Simulation summary

We ran r2SCAN+rVV10 on Au$_2$Pd$_7$Y$_3$ [P2/m] and found that its total magnetic moment per atom is 0.00 μB/atom.
When Cs2LaS2 [R-3m] is calculated with vdW-DF3-opt2, the ΔH$_f$ is -1.56 eV per atom.
When Cu$_3$Fe$_5$Sb$_2$Sc$_3$Sn$_4$Ti$_3$ [P3m1] is calculated with DFT (r2SCAN), the ΔH$_f$ is -0.36 eV per atom.
We ran DFT (r2SCAN) on BaCaAl8 [P4/mmm] and found that its lowest zone-center optical phonon frequency is 48 cm-1 and its highest Γ-point phonon frequency without LO–TO splitting is 396 cm-1.
When Ag$_8$F$_6$S [R-3] is calculated with HSE06 with spin-orbit coupling where it matters, at 300 K, the density of states effective mass of holes calculated with the HSE06 hybrid functional is 3.42 m_e and the m*$_{DOS}$,e (HSE06) is 0.40 m_e.
When ordered MnGe$_{0.25}$Si$_{0.75}$ [R3] is calculated with DFT (r2SCAN), the bulk modulus K is 168 GPa.
When Mo$_3$Ta [Immm] is calculated with DFT (r2SCAN), the calculated electronic band gap is 0.00 eV.
We ran r2SCAN+rVV10 on the (0001) LaSe$_2$Tl surface [R-3m] and found that its γ$_{surf}$ is 0.31 J/m2.
We ran DD-r2SCANH on Mg3Al2Si6O18 [Cccm] and found that its calculated electronic band gap is 8.97 eV.
When O$_7$Pt$_3$Zn [P2/m] is calculated with r2SCAN+U, the average volume per atom is 11.5 Å^3/atom.
We ran DFT (r2SCAN) on As$_2$Cd$_3$Ga$_2$SSe$_2$ [Cm] and found that its crystal density is 5.33 g/cm^3, its ΔE vs. competing phases is 26 meV/atom and its atomisation energy per atom is 2.89 eV per atom.
When BInNa$_2$O$_4$ [I-4] is calculated with DFT (r2SCAN), the bulk modulus K is 90 GPa.
We ran Boltzmann equation in r2SCAN, with Ga's mass set to 27 on AlB$_2$GaO$_6$ [R-3] (temperature: 300, grain: 20, mass of: Ga, mass: 27.0) and found that its share of κ$_{lat}$ due to interband phonon tunnelling at room temperature (r2SCAN, Boltzmann equation, mass substitution on one element) is 1.35 %, its four-phonon contribution to the total scattering rate of heat-carrying phonons at room temperature with one element's mass modified (BTE, r2SCAN) is 3.5 %, its phonon mean free path at 50% cumulative lattice thermal conductivity at room temperature (BTE, r2SCAN, one element's mass changed) is 31.9 nm, its κ$_L$ along a at room temperature (BTE, r2SCAN, one element's mass modified) is 34.36 W/(m·K), its phonon thermal conductivity along the b axis at room temperature from r²SCAN Boltzmann transport calculations with the mass of one atomic species modified is 34.36 W/(m·K) and its r²SCAN Boltzmann transport lattice thermal conductivity κ$_{lat}$ along c at room temperature with an artificial mass for one element is 32.17 W/(m·K).
When AgCsHgTe$_2$ [Pnma] (temperature: 300) is calculated with Boltzmann equation in PET-MAD, on a structure that the potential relaxed and DFT didn't, the phonon ⟨Γ/ω⟩ at room temperature (MLIP, BTE) is 13.94 %.
When Ba$_2$HgO$_6$Ta [Fm-3m] is calculated with r2SCAN+rVV10, the ΔH$_f$ is -2.52 eV per atom.
We ran DFT (r2SCAN) on the (0001) C$_2$LiN$_4$Na$_3$ surface [R-3] and found that its IP is 3.99 eV.